Calculated properties

* β-Si3N4 (P63/m), Al on Si's site: DD-RSH-CAM (remark: this charge state isn't settled) shortest Al–N separation, defect charge +1 1.80 Å, distance of the Al atom from the lattice site, charge +1 0.11 Å
* silicon carbodiimide nitride (Si2CN4) (Aea2), aluminum-for-silicon substitution: DD-RSH-CAM shortest Al–N separation, defect charge +1 1.78 Å, distance of the Al atom from the lattice site, charge +1 0.08 Å, shortest Al–N separation, defect charge 0 1.80 Å, distance of the Al atom from the lattice site, charge 0 0.06 Å, shortest Al–N separation, defect charge -1 1.80 Å, distance of the Al atom from the lattice site, charge -1 0.05 Å